First-principles data

Ti2MoCo (Fm-3m) was studied in AM05 (remark: doubtful: it includes the strain energy of another functional's geometry), where its formation enthalpy equals -0.25 eV per atom.
Within DFT (r2SCAN), Zr3MgAs (Pm-3m, no. 221) is found to have a Poisson's ratio (Voigt–Reuss–Hill average) of 0.300, a polycrystalline P-wave velocity of 5.492 km s⁻¹, a S-wave velocity of the polycrystalline material of 2.934 km s⁻¹ and an elastic Debye temperature θ_D of 331.9 K.
Sr6IrO (P-31m) was studied in DFT (LDA), where its atomic volume equals 35.1 Å^3/atom.
Ru4Ag3 (R-3m, no. 166) (+1% biaxial strain parallel to (0001)) was studied in DFT-PBEsol, where its atomic volume equals 15.0 Å^3/atom.
Within PBEsol+DMFT, GaMn2Re (Fm-3m, no. 225) is found to have a largest long-lived d-shell local moment in the paramagnetic state of 0.300 μ_B, a maximum instantaneous local moment of a d shell of 1.968 μ_B and a QP mass enhancement of 1.390.
Within vdW-DF-C09, Ni5Co2Mn (Cmmm, no. 65) is found to have a density of states within about 0.2 eV of the Fermi energy of 1.233 states/eV per atom, a spin polarization P close to the Fermi level of -32.41 % and a max. atomic spin moment m_s of 2.642 μ_B.
Within AM05, Cd3Mg2S4Se (I-4m2, no. 119) is found to have an atomic volume of 25.1 Å^3/atom.
Within DFT (r2SCAN), MoV2Se6 (P1, no. 1) (P1 configuration) is found to have a density of states within about 0.4 eV of the Fermi energy of 0.432 states/eV per atom.
C5H3Cl2HgI2Bi (C2/c, no. 15) was studied in DFT (LDA), where its electron effective mass equals 1.48 m_e.
Within SevenNet-l3i5 (machine-learned potential), CrZr3Si4C8 (P1, no. 1) is found to have a bulk modulus B of 181 GPa.
W (Fm-3m) was studied in EAM (force field) (remark: doubtful: the cell is unstable against strain in DFT), where its shear modulus (VRH average) equals 69.49 GPa, its Hill-averaged Young's modulus equals 183.1 GPa, its elastic tensor component C11 equals 219.8 GPa, its elastic tensor component C12 equals 140.5 GPa, its elastic tensor component C44 equals 101.2 GPa and its Poisson's ratio (Voigt–Reuss–Hill average) equals 0.317. Experiment gives W (Im-3m) a shear modulus of 151.4 GPa (single crystal). Experiment gives W (bcc, Im-3m) a Young's modulus of 400 GPa and a Poisson's ratio of 0.284.
Na3Rb2Br5 (C2/m, no. 12) (under uniaxial strain of +0.5% in the [001] direction) was studied in DFT-PBEsol, where its calculated energy gap equals 3.89 eV.